DFT results

| Crystal | Symmetry | Functional | Magnetic canting angle θ [degrees] | Weak FM moment per magnetic site [μ_B] |
|---|---|---|---|---|
| TlCrO3 | Pnma | r²SCAN+U with spin-orbit coupling | 0.68 | 0.033 |